compound  system  method  remark  E$_B$(C 1s) − E$_B$(C 1s of C bonded to 3 H and C in gaseous AlEt3) [eV]  initial-state part of the C 1s shift (relative to C bonded to 3 H and C in gaseous AlEt3) [eV]  final-state (screening) part of the C 1s shift (relative to C bonded to 3 H and C in gaseous AlEt3) [eV]
amorphous SiO$_2$ surface with OH at an areal density of 4.1 nm⁻²  C atom (in C2H5Al; bonded to 3 H and C) of the adsorbed product of the step O-H* + O-AlEt2* → (O)2AlEt* + C2H6 (earlier: AlEt3 monomer binds at O-H and loses Et as C2H6), adsorbed at a surface density of 0.69 × 10¹⁴ per cm²  r2SCAN ΔSCF on r2SCAN+rVV10 geometries  not checked against measurements; one small patch, and a learned potential made the glass; the surface is metastable, as it has a lower form; the product may have lower forms  0.18  0.59  -0.41